{"compound": "cotunnite HfO2", "system": "gadolinium-on-hafnium substitution, 1/8 substitution", "method": "r²SCAN", "total spin magnetic moment of the cell [μ_B]": 6.034, "highest spin moment of any atom [μ_B]": 6.723}
{"compound": "h-YInO3", "system": "iron-on-indium substitution, 1/6 substitution", "method": "r²SCAN+rVV10", "total spin magnetic moment of the cell [μ_B]": 5, "highest spin moment of any atom [μ_B]": 3.840}
{"compound": "2H-BaNiO3", "space_group": "P63/mmc, no. 194", "system": "gold-on-nickel substitution, 1/6 substitution", "method": "r²SCAN", "total spin magnetic moment of the cell [μ_B]": 1, "highest spin moment of any atom [μ_B]": 0.461}
{"compound": "K2PdF3Cl", "space_group": "Amm2, no. 38", "system": "neutral chlorine-on-palladium antisite defect, simulation box of 28 atoms", "method": "PBEsol", "total spin magnetic moment of the cell [μ_B]": 1, "highest spin moment of any atom [μ_B]": 0.172}
{"compound": "potassium silver antimonide (K2AgSb)", "space_group": "Cmcm, no. 63", "system": "selenium-on-antimony substitution, 12.5% Se doping", "method": "PBEsol", "remark": "doubtful", "total spin magnetic moment of the cell [μ_B]": 0.245, "highest spin moment of any atom [μ_B]": 0.007}
{"compound": "ramsdellite TiO2", "space_group": "Pnma, no. 62", "system": "calcium-on-titanium substitution, 6.25% Ca doping", "method": "HSE06", "remark": "doubtful", "total spin magnetic moment of the cell [μ_B]": 1.999}
{"compound": "InAl7PAs7", "space_group": "Cm, no. 8", "system": "neutral arsenic-site vacancy (site 4 of 5), simulation box of 32 atoms", "method": "DD-RSH-CAM", "remark": "doubtful", "total spin magnetic moment of the cell [μ_B]": 0.500, "highest spin moment of any atom [μ_B]": 0.043}
{"compound": "alpha-Ga2O3", "space_group": "R-3c", "system": "As substituting for O, 1 in 24", "method": "r²SCAN", "total spin magnetic moment of the cell [μ_B]": 1, "highest spin moment of any atom [μ_B]": 0.317}
{"compound": "cubic Sc2O3", "space_group": "Ia-3", "system": "Sn substituting for Sc (site 2 of 2), 1 in 16", "method": "r²SCAN", "total spin magnetic moment of the cell [μ_B]": 1, "highest spin moment of any atom [μ_B]": 0.220}
{"compound": "Bi6MoO12", "space_group": "R-3", "system": "P substituting for O (next to 2 Bi), 1 in 24", "method": "r²SCAN+rVV10", "total spin magnetic moment of the cell [μ_B]": 1, "highest spin moment of any atom [μ_B]": 0.490}
{"compound": "ZnC4H2O4", "space_group": "C2/c, no. 15", "system": "phosphorus-on-carbon substitution (next to 1 H), 12.5% P doping", "method": "r²SCAN", "total spin magnetic moment of the cell [μ_B]": 1, "highest spin moment of any atom [μ_B]": 0.336}
{"compound": "CaTi2O4-type Fe3O4", "system": "silicon-on-iron substitution (site 1 of 2), 1/18 substitution", "method": "PBEsol", "remark": "not the ground state; doubtful: the cells may be in different spin or electronic states, so their differences needn't come from the stated change", "total spin magnetic moment of the cell [μ_B]": 65.79, "highest spin moment of any atom [μ_B]": 3.658}
{"compound": "PbFe2HfO6", "space_group": "Amm2", "system": "H substituting for O (next to 1 Fe and 1 Hf), 16.7% H", "method": "HLE16", "remark": "not the ground state", "total spin magnetic moment of the cell [μ_B]": 8.999, "highest spin moment of any atom [μ_B]": 3.897}
{"compound": "zinc oxide (ZnO)", "system": "rhodium-on-zinc substitution, 1/18 substitution", "method": "mBJ", "total spin magnetic moment of the cell [μ_B]": 3, "highest spin moment of any atom [μ_B]": 2.313}
{"compound": "wolframite-type MgWO4", "system": "strontium-on-tungsten substitution, 1/8 substitution", "method": "PBEsol", "total spin magnetic moment of the cell [μ_B]": 4, "highest spin moment of any atom [μ_B]": 0.750}
{"compound": "Li4CdP2", "space_group": "R-3m", "system": "neutral P-on-Cd antisite, 28-atom cell", "method": "WC", "total spin magnetic moment of the cell [μ_B]": 0.997, "highest spin moment of any atom [μ_B]": 0.111}
{"compound": "SrB2F8", "space_group": "C2/m", "system": "Zn substituting for B, 1 in 8", "method": "MS0", "total spin magnetic moment of the cell [μ_B]": 1, "highest spin moment of any atom [μ_B]": 0.237}
{"compound": "indium gallium aluminum antimonide (In2Ga3Al2Sb7)", "space_group": "Imm2, no. 44", "system": "neutral aluminum self-interstitial, simulation box of 28 atoms", "method": "HSE06", "remark": "doubtful", "total spin magnetic moment of the cell [μ_B]": 0.500, "highest spin moment of any atom [μ_B]": 0.090}
{"compound": "magnesium cadmium iodide (MgCdI4)", "space_group": "R-3m, no. 166", "system": "indium-on-cadmium substitution, 1/4 substitution", "method": "DSH", "remark": "doubtful: the k-mesh, or the interpolation on it, may be too coarse", "total spin magnetic moment of the cell [μ_B]": 0.500, "highest spin moment of any atom [μ_B]": 0.196}
{"compound": "Rb2GeCl4Br2", "space_group": "I4/mmm, no. 139", "system": "neutral germanium-site vacancy, simulation box of 36 atoms", "method": "BLYP+D3", "total spin magnetic moment of the cell [μ_B]": 4, "highest spin moment of any atom [μ_B]": 0.872}
{"compound": "Rb2CuAuCl6", "space_group": "I4/mmm", "system": "neutral Cl-on-Au antisite, 40-atom cell", "method": "PBEsol", "remark": "doubtful", "total spin magnetic moment of the cell [μ_B]": 0.375, "highest spin moment of any atom [μ_B]": 0.155}
{"compound": "tantalum oxide (Ta2O5)", "space_group": "Pmmn, no. 59", "system": "carbon-on-oxygen substitution (site 3 of 3), 5% C doping", "method": "HSE06", "total spin magnetic moment of the cell [μ_B]": 0.001}
{"compound": "rubidium chromium selenide (RbCrSe2)", "space_group": "P-3m1, no. 164", "system": "chlorine-on-selenium substitution, 1/18 substitution", "method": "M05", "total spin magnetic moment of the cell [μ_B]": 28, "highest spin moment of any atom [μ_B]": 3.572}
{"compound": "V2FeNiSn2 intermetallic", "space_group": "I-42d, no. 122", "system": "neutral tin-on-vanadium antisite defect, simulation box of 24 atoms", "method": "r²SCAN", "remark": "doubtful", "total spin magnetic moment of the cell [μ_B]": 0.398, "highest spin moment of any atom [μ_B]": 1.668}
{"compound": "SiSSe", "space_group": "C2/m, no. 12", "system": "arsenic-on-sulfur substitution, 6.25% As doping", "method": "TASK", "total spin magnetic moment of the cell [μ_B]": 1.006, "highest spin moment of any atom [μ_B]": 0.412}
{"compound": "GaAlCl4", "space_group": "P21/c", "system": "Se substituting for Cl (site 2 of 4), 1 in 16", "method": "SCAN+rVV10", "total spin magnetic moment of the cell [μ_B]": 1, "highest spin moment of any atom [μ_B]": 0.312}
{"compound": "ZrSiO4", "space_group": "I41/amd", "system": "Ag substituting for Si, 1 in 6", "method": "r²SCAN", "total spin magnetic moment of the cell [μ_B]": 1, "highest spin moment of any atom [μ_B]": 0.311}
{"compound": "SrCaU2O8", "space_group": "P2/m", "system": "Cl substituting for O (site 2 of 4), 1 in 16", "method": "PBEsol", "total spin magnetic moment of the cell [μ_B]": 1, "highest spin moment of any atom [μ_B]": 0.266}
{"compound": "Mo2SSe2Te", "system": "Sb substituting for Te in a sheet, 25% Sb", "method": "TASK", "total spin magnetic moment of the cell [μ_B]": 1, "highest spin moment of any atom [μ_B]": 0.333}
{"compound": "CaAl2B2O7", "space_group": "R32, no. 155", "system": "cadmium-on-aluminum substitution, 1/8 substitution", "method": "PBEsol+U", "total spin magnetic moment of the cell [μ_B]": 1, "highest spin moment of any atom [μ_B]": 0.374}
{"compound": "Cs3SO4F", "space_group": "P-43m, no. 215", "system": "neutral hydrogen interstitial, simulation box of 36 atoms", "method": "optPBE-vdW", "total spin magnetic moment of the cell [μ_B]": 1}
{"compound": "SrO6Cl2", "space_group": "Fdd2, no. 43", "system": "sulfur-on-chlorine substitution, 1/8 substitution", "method": "r²SCAN", "total spin magnetic moment of the cell [μ_B]": 1, "highest spin moment of any atom [μ_B]": 0.240}